First-principles data

According to PBEsol, La2Ag2O5 [C2/m, monoclinic] has a volume of 14.8 Å³ per atom.